Simulation summary

crystal; space group; case; theory; remark; result
Hf2Zr2O; P4/mmm, #123; -; SevenNet-0 (machine-learned potential); -; "C44 56.91 GPa; ν (Hill average) 0.324; polycrystalline longitudinal elastic wave velocity vl 4.758 km s⁻¹; transverse acoustic velocity vT in polycrystalline form 2.430 km s⁻¹; Debye temperature from elastic wave velocities 307.1 K"
Li4NCl; R-3m, #166; (10-10) in-plane biaxial strain of +3%; DFT-PBEsol; -; static dielectric constant 10.5
ScZrBi; P4/nmm; -; vdW-DF3-opt2; -; cell volume per atom 23.9 Å³/atom
Ta3W3Mo2; Immm; -2.4% uniaxial strain along [001]; DFT (r2SCAN); -; "longest center-to-vertex distance in the Ta coordination polyhedron 2.811 Å; average transverse strain 0.839 %"
BaTa4S6; P4/mmm, #123; -; hybrid DFT (HSE06); -; computed band-gap energy 0.00 eV
Pd5Sn2; P4/mmm, #123; -; MACE-MPA-0 (machine-learned potential); -; cell volume per atom 17.9 Å³/atom
Ag (elemental silver); Im-3m, #229; uniaxial strain ε = +2.4% along [001]; OFR2; doubtful; energy difference ΔE with respect to the unstrained lattice -3.472 meV/atom
C2CdN2Se2; P2_1/c, #14; -; HSE06+D3(BJ); -; computed band-gap energy 3.68 eV
CuTi2Sb3; P-4m2, #115; -; hybrid DFT (HSE06); -; K0 104 GPa
CS2; P42/mnm; at 1.5 GPa; r2SCAN+rVV10; -; cell volume per atom 22.7 Å³/atom
FePd2Ni5; I4/mmm, #139; under 6 GPa; DFT-PBEsol; -; "DOS within ~0.2 eV of EF 0.907 states/eV per atom; spin polarisation in the vicinity of the Fermi level -55.36 %; largest local magnetic moment (spin contribution) 2.787 μ_B; magnetocrystalline anisotropy energy E_MCA (positive favors an easy axis) -0.041 meV/atom; E_MCA/V (easy axis positive) -0.576 MJ/m³; orbital part of the moment on the most strongly magnetic element 0.048 μ_B"
VPO5 (vanadium oxyphosphate); P4/nmm, #129; -; DFT (LDA); doubtful: it relaxed to a cell whose proportions differ from the given one's by over 8%; hole effective mass mh* harmonically averaged over directions 1.716 mₑ